First-principles data

crystal	space group	method	result
CaRh2As2	I4/mmm	r²SCAN	ΔEf -0.8 eV per atom
AgCaGe2Mg	I-4m2	r²SCAN	ρ × λ (worst axis) 26.4 ×10⁻¹⁶ Ω m²
C14H14O2Se2	P-1	r2SCAN+rVV10	convex hull distance ΔE_hull 186 meV/atom; cohesion energy 4.86 eV per atom; density 1.93 g/cm^3
LuNaO2	R-3m	r2SCAN shifted to the HSE06 gap	optical absorption edge at 1 μm⁻¹ (direct transitions only) 5.62 eV; theoretical energy difference ΔE (absorption onset minus band gap) 0.03 eV; optical absorption edge at 10 μm⁻¹ (direct transitions only) 6.55 eV; direct absorption coefficient at 589 nm 0.00 per μm; ideal solar conversion efficiency of a 0.5 micron thick PV cell without phonon-assisted absorption 0.0 %